Computed values

wurtzite InP by derived from the RPA on a second structure type (on r2SCAN's orbitals) → abs(E_RPA − E_RPA(rock salt)) 244 meV atom⁻¹